First-principles data

HSE06+D3 predicts that PtAgPS₂ (Cmc2₁) has a ΔEf of -0.4 eV/atom.

r²SCAN predicts that SnPbO₄ (P3₁21) has a ΔEf of -1.0 eV/atom.